Simulation summary

When Al(CH3CH(CH2)CH3) adsorbed on Al-terminated Ni2Al3(10-11) is calculated with rev-vdW-DF2, the shortest Al(adsorbate)–Al(surface) bond length is 2.58 angstrom, the Al–C bond length in the adsorbate is 2.00 angstrom and the longest C–C bond in the adsorbed species is 1.54 angstrom. When Al(CH3)2(iPr-amd) adsorbed on Al-terminated NiAl(100) (iPr-amd: N,N'-diisopropylacetamidinate) is calculated with rev-vdW-DF2 (remark: some starts fell apart, so it may be short-lived), the shortest Al(adsorbate)–Al(surface) bond length is 2.64 angstrom, the shortest C–Al bond length between adsorbate and surface is 2.12 angstrom, the shortest N–Al bond length between adsorbate and surface is 2.01 angstrom, the maximum Al–C bond distance in the adsorbate is 2.18 angstrom, the longest C–C bond in the adsorbed species is 1.54 angstrom and the maximum C–N bond distance in the adsorbate is 1.54 angstrom. When Al(N(CH3)2)3 adsorbed on Al/Sc-terminated Al3Sc(111) precovered with 2.0 (MeCp) per nm² (2.03 nm² cell) is calculated with rev-vdW-DF2 (remark: the surface itself rearranges), the shortest Al(adsorbate)–Al(surface) bond length is 2.67 angstrom, the shortest Al–Sc bond length between adsorbate and surface is 3.07 angstrom, the shortest N–Sc bond length between adsorbate and surface is 2.44 angstrom, the shortest N–Al bond length between adsorbate and surface is 2.09 angstrom, the maximum Al–N bond distance in the adsorbate is 1.95 angstrom and the maximum C–N bond distance in the adsorbate is 1.48 angstrom. We ran rev-vdW-DF2 on AlH3(N(CH3)3) adsorbed on Al-terminated Al3Ta(110) precovered with 5.7 I per nm² (1.4 nm² cell) (remark: the layer rearranges into a higher form than its reference, and a lower one may exist; an adsorbed state may be short-lived) and found that its shortest Al(adsorbate)–Al(surface) bond length is 3.04 angstrom, its shortest H–Ta bond length between adsorbate and surface is 1.85 angstrom, its shortest H–Al bond length between adsorbate and surface is 1.74 angstrom, its Al–N bond length in the adsorbate is 2.10 angstrom, its C–N bond length in the adsorbate is 1.49 angstrom and its maximum Al–H bond distance in the adsorbate is 1.82 angstrom. When AlI on Al/Cu-terminated η2-CuAl(001) (axis setting b < c < a) is calculated with rev-vdW-DF2, the shortest Al(adsorbate)–Al(surface) bond length is 2.57 angstrom, the shortest Al–Cu bond length between adsorbate and surface is 2.81 angstrom, the shortest I–Al bond length between adsorbate and surface is 2.81 angstrom and the Al–I bond length in the adsorbate is 2.74 angstrom.